Calculated properties

Crystal; Space group; Case; Method; Remark; Result
Mg3Zn3S2Se3Te; Pm; -; DFT-r2SCAN; -; "average bond length from Zn to its 4 closest atoms 2.468 angstrom; average bond length from Mg to its 4 closest atoms 2.555 angstrom"
ferroelectric LiTaO3(11-20) surface; R3c; t_film = 10.3 Å; DFT-PBE; doubtful: it includes the strain energy of another functional's geometry; surface energy 1.2 J/m^2
ordered Ge0.5Si2.5N4; I-4; substitutional Al impurity at the Si site (site 2 of 2), doped with 10% aluminum; DFT-PBEsol; -; "cell spin magnetic moment 0.999 μB; maximum atom-resolved spin moment 0.062 μB"
spinel ZnGa2O4; Fd-3m; -; PBE0@PBE; -; computed bandgap energy 5.1 eV
Cu6SbAsSe8; Amm2; -; MS2; doubtful: it includes the strain energy of another functional's geometry; ΔHf -0.1 eV per atom
BaTaSbO6(11-20) surface; P312; t_film = 10.7 Å; DFT-PBEsol; -; surface energy 1.0 J/m^2
W2MoSi6; C222; (001) surface, 13.2 Å film; PW91; doubtful: it includes the strain energy of another functional's geometry; surface energy 1.9 J/m^2
Hf2TiCN2(001) surface; I4/mmm; t_film = 13.7 Å; DFT-PBE; -; surface energy 1.0 J/m^2
BiSb3Se3Te3; Cm; neutral vacant Se site (site 2 of 3), 30-atom supercell, referenced to the pure elements; PET-MAD-S 1.6+D3(BJ) (machine-learned potential); -; formation energy 1.8 eV
ordered PtS0.5SeTe0.5; P3m1; substitutional As impurity at the S site, site fraction 1/4; LDA+SOC; doubtful: it includes the strain energy of another functional's geometry; substitutional energy 0.2 eV
HfSiO4; F-43m; Al substituting for Hf, 1 in 4; DFT-PBEsol; -; "lattice parameter a 8.082 angstrom; ⟨d⟩ from the doped site to its 4 NNs 1.748 angstrom; change in average atomic volume -4.263 %"
NbVC; P21/m; -; optB88-vdW; doubtful: it includes the strain energy of another functional's geometry; ΔHf -0.5 eV per atom
ordered Ga0.5Al0.5As0.5Sb0.5; R3m; substitutional Si impurity at the As site, 1 in every 7, with +0.8% equibiaxial strain parallel to (0001) in the ordered crystal's frame; DFT-PBEsol; doubtful: it includes the strain energy of another functional's geometry; substitutional energy 1.3 eV
Hf2ZrS3Se3; -; neutral S-on-Se antisite (next to 1 Hf and 2 Zr) in a sheet, 27-atom cell; DFT-HSE06; -; E_vac − E_CBM 4.9 eV
Hf2Zr3NbN6; P2/m; O substituting for N (next to 1 Hf, 1 Nb and 4 Zr), 1 in 12; DFT-PBEsol; -; "lattice parameter a 5.539 angstrom; unit-cell parameter b 3.190 angstrom; c lattice constant 7.773 angstrom; ⟨d⟩ from the doped site to its 6 NNs 2.315 angstrom; change in average atomic volume 0.090 %"
ordered W0.5Mo0.5S2; P-6m2; substitutional Sb impurity at the Mo site, site fraction 1/4; DFT-r2SCAN; doubtful; "cell spin magnetic moment 0.172 μB; maximum atom-resolved spin moment 0.043 μB"
YSc4N5; C2/m; neutral N vacancy (next to 5 Sc and 1 Y), 30-atom cell; DFT-r2SCAN; -; "average outward displacement of the defect's nearest neighbors 0.083 angstrom; maximum atomic displacement in the host lattice 0.099 angstrom"
ordered Si0.5Ge0.375Sn0.125; P3m1; substitutional B impurity at the Si site (next to 4 Si), site fraction 1/16; SevenNet-l3i5 (machine-learned potential); -; substitutional energy 0.9 eV
Janus SnSSe; P3m1; 2D sheet, 1 ML; DFT (LDA); doubtful; E_vac − E_CBM 5.3 eV
ordered TiSi0.5Ge0.5; P2/m; neutral Si antisite on the Ti site, biaxial ε∥ = +1.5%, (001) plane in the ordered lattice's basis, cell size 24 atoms, μi at pure-element values; DFT (LDA); doubtful: it includes the strain energy of another functional's geometry; formation energy 1.6 eV
HfTiNbN3; C2; -; SCAN; -; N(E) within ~0.4 eV of EF 0.356 states/eV per atom
ordered MgSn0.25Si0.75N2; C2; substitutional Ga impurity at the Si site (site 2 of 2), site fraction 1/6; MACE-MPA-0+D3(BJ) (machine-learned potential); -; substitutional energy 2.9 eV
Ba3P4; Fdd2; (010) surface, 4.6 Å film; PBE+D4; -; E_vac − E_CBM 1.7 eV
Mo2GaC MAX phase; P63/mmc; biaxially strained by -0.75% in the ordered crystal's own (0001) plane; WC; -; N(E) within ~0.4 eV of EF 0.578 states/eV per atom